Zn₂YNbO₆ (space group #9) by r²SCAN (remark: doubtful) → hole mass (harmonic mean over directions) 2.760 m_e
Hf₂TiVO₈ (space group #12), -0.8% equibiaxial strain in (001) by PET-OMat-S (machine-learned potential) → energy relative to the unstrained cell 1.380 meV/atom, mean in-plane stress, positive in tension -2.401 GPa
BaHfO₂S (space group #123) by GGA-PBEsol → density 7.061 g/cm³, mean distance to the nearest neighbour 2.364 Å, lattice constant a 4.216 Å, lattice constant c 5.025 Å, mean distance from the Hf site to its 4 nearest neighbours 2.108 Å
InNbP₂I₂ (space group #10), under 1.5 GPa pressure by PBE+D3(BJ) → volume 25 Å³/atom
TiBiFe₂O₆ (space group #146), under uniaxial strain of -1.6% in the [0001] direction by GGA-PBEsol → volume 11 Å³/atom
MgZn₅O₆ (space group #8), under uniaxial strain of -1% in the [100] direction by GGA-PBEsol → calculated smallest direct gap 1.059 eV
Ba₂OBr₂ (space group #72) by MACE-MPA-0 (machine-learned potential) → volume 33 Å³/atom
NaLiNb2O6 (space group R3) by GLLB-SC → hole mass (harmonic mean over directions) 3.555 m_e
InScO3 (space group P63/mmc) by GGA-PBE → elastic constant C33 235.7 GPa, elastic constant C44 61.75 GPa, Poisson's ratio (Hill average) 0.329, longitudinal speed of sound in a polycrystal 6.635 km/s, transverse speed of sound in a polycrystal 3.348 km/s, elastic Debye temperature 472.4 K
InSbI₆ (space group #146) by PET-MAD-S 1.6+D3(BJ) (machine-learned potential) → shear modulus (Hill average) 8.74 GPa, Young's modulus (Hill average) 21.41 GPa, elastic constant C11 28.88 GPa, elastic constant C12 7.82 GPa, elastic constant C13 4.78 GPa, elastic constant C33 24.75 GPa
ScInSe₃ (space group #8) by MACE-MPA-0 (machine-learned potential) → lowest optical phonon at the zone centre (negative if imaginary) 39.97 cm⁻¹
Mg₇S₃Se₂Te₂ (space group #44) by GGA-PBE → hole mass (harmonic mean over directions) 0.606 m_e
Sr₂PdO₃ (space group #71), -1.5% equibiaxial strain in (100) by HSE06@PBE → calculated smallest direct gap 2.421 eV
Cd2SSe (space group P3m1), -1.5% biaxial strain in the (11-20) plane by GGA-PBE → energy relative to the unstrained cell 2.662 meV/atom, mean in-plane stress, positive in tension -1.012 GPa
PbMgS₂ (space group #187) by LDA (remark: doubtful) → density of states within about 0.2 eV of the Fermi level 0.147 states/eV per atom
Cu₂O (space group #224), +2.4% equibiaxial strain in (001) by RPBE → calculated smallest direct gap 0.349 eV; vs experiment: unstrained Cu2O (cuprite, Pn-3m): band gap 2.17 eV
InB₅N₆ (space group #189), under 4 GPa pressure by r²SCAN+D3(BJ) → mean electron mass 0.33 m_e
niccolite (NiAs) by MACE-MPA-0 (machine-learned potential) → lowest optical phonon at the zone centre (negative if imaginary) 96.69 cm⁻¹
ordered Si₀.₅Sn₀.₅ (space group #38) by r²SCAN → volume 22 Å³/atom
2H-AuAlO₂ (space group #194) by GGA-PBE → energy of formation -1.9 eV/atom
Sr₂RuNbO₆ (space group #123), under 1.5 GPa pressure by GGA-PBE → density of states within about 0.2 eV of the Fermi level 0.339 states/eV per atom, spin polarisation near the Fermi level 3.15 %, largest spin moment on one atom 0.135 μB
Sc₃GaC (space group #221) by GGA-PBEsol (remark: doubtful) → density of states within about 0.2 eV of the Fermi level 0.166 states/eV per atom
NiPd (space group #187) by EAM (force field) → elastic constant C44 34.74 GPa, Poisson's ratio (Hill average) 0.363, longitudinal speed of sound in a polycrystal 4.541 km/s, transverse speed of sound in a polycrystal 2.103 km/s, elastic Debye temperature 297.9 K
CuZrWO₆ (space group #102), ε_biax = +2% in the (110) plane, all other strains zero by GGA-PBEsol (remark: doubtful) → net moment 0.1 μB/atom